Calculated properties

Compound & Space group & Functional & Remark & Result \\
\hline
Cr2Co3Ir3 & Pm & r2SCAN & metallic, and in good metals electrons carry most of the heat & bulk over shear modulus 1.75; longitudinal sound speed 5.18 km/s; transverse sound speed 2.95 km/s; mean sound speed 3.28 km/s; Debye temperature 418 K; minimum lattice thermal conductivity 1.1 W/(m K) \\
La2RhPtZn4 & Amm2 & r2SCAN & - & wavelength (dip in reflectance) 630 nm; reflectance (dip in reflectance) 49 % \\